Computed values

Q: What does r2SCAN+U give for Sr₃CoScO₆ in R3̄c?
A: The mean atomic volume is 13.0 Å3/atom.